1. Cu3CdMn4O12 (Im-3): PBE E_f -1.2 eV per atom
2. KTaS3 (potassium tantalum sulfide) (Cmc2_1, No. 36): HSE06 computed smallest direct gap 0.91 eV
3. Tl2GeTe5 (I4/mcm, No. 140): r2SCAN+rVV10 average volume per atom 32 Å³ per atom
4. Mn3Se4 (manganese selenide) (Cmmm, No. 65): r2SCAN magnetic moment per atom 1.9 Bohr magnetons per atom
5. ScCuSrTe2Se (Cmcm, No. 63): HSE06 computed smallest direct gap 1.48 eV
6. Mg(CO2)(SO4) (Imm2): r2SCAN average volume per atom 13 Å³ per atom
7. melilite-type ZnPb2Si2O7: r2SCAN ρ_calc 6.31 g cm⁻³, energy relative to competing phases 1 meV/atom, cohesive energy of the solid 5.28 eV per atom
8. LuHO (P4/nmm): vdW-DF-cx E_f -2.2 eV per atom
9. Gd2MnCl (gadolinium manganese chloride) (P6_3/mmc, No. 194): PBE ρ_calc 6.13 g cm⁻³, energy relative to competing phases 89 meV/atom, cohesive energy of the solid 3.88 eV per atom, density of states at the Fermi energy 1.08 per eV per atom
10. Li4BaTe3 (lithium barium telluride) (Cmcm, No. 63): r2SCAN magnetic moment per atom 0.0 Bohr magnetons per atom
11. ordered Rb1.5K1.5FeF6 (Ia-3d, No. 230): r2SCAN+U ρ_calc 3.09 g cm⁻³, energy relative to competing phases 75 meV/atom
12. Hg3TaSe2F6 (P-3m1): r2SCAN+rVV10 average volume per atom 21 Å³ per atom